Simulation summary

Within DFT-PBE, VWMo2S8 (Pmm2, #25) is found to have a density of states within about 0.4 eV of the Fermi energy of 0.240 states/eV per atom.
Within DFT-PBE, C15b Ni5Zr (remark: doubtful) is found to have a density of states within about 0.4 eV of the Fermi energy of 1.136 states/eV per atom and a spin polarization near EF of -19.54 %.
Within DFT-PBEsol, NbTaC2 (P1, #1) is found to have a density of states within about 0.4 eV of the Fermi energy of 0.330 states/eV per atom.
A B substitutional on O in spinel Ti2LiO4 (Fd-3m, #227) (B doping level: 12.5%) was studied in DFT (LDA), where its density of states within about 0.4 eV of the Fermi energy equals 0.327 states/eV per atom.
A substitutional Hg atom in In (Fm-3m, #225) (on 1 of 27 sublattice sites) was studied in DFT-r2SCAN, where its density of states within about 0.4 eV of the Fermi energy equals 0.428 states/eV per atom.
Cl substituting for S (site 4 of 4) in Mo3ReS8 (Pmm2) (12.5% Cl) was studied in DFT-r2SCAN (remark: doubtful: the average over energy may be far from the value at the Fermi level itself, and can even change the other way), where its density of states within about 0.4 eV of the Fermi energy equals 0.421 states/eV per atom.
The neutral C interstitial in W (supercell of 32 atoms) was studied in DFT-PBE, where its density of states within about 0.4 eV of the Fermi energy equals 0.509 states/eV per atom.
Within DFT-PBE, a neutral Si-on-Ge antisite (next to 2 Ge, 3 Si and 5 W) in WGeSi (Amm2) (24-atom cell) is found to have a density of states within about 0.4 eV of the Fermi energy of 0.201 states/eV per atom.
Within DFT-PBE, In substituting for Sb in rhombohedral Sb (R-3m) (1 in 32) is found to have a density of states within about 0.4 eV of the Fermi energy of 0.252 states/eV per atom.
Within DFT-PBE, CoMnLi2P2 (P-4m2, #115) is found to have a density of states within about 0.4 eV of the Fermi energy of 0.523 states/eV per atom.
A Cl substitutional on B in AlMoB MAB phase (Cmcm, #63) (on 1 of 10 sublattice sites) was studied in DFT-r2SCAN, where its density of states within about 0.4 eV of the Fermi energy equals 0.248 states/eV per atom.
Within DFT-r2SCAN, NbTiO4 (Pmma, #51) is found to have a density of states within about 0.4 eV of the Fermi energy of 0.587 states/eV per atom.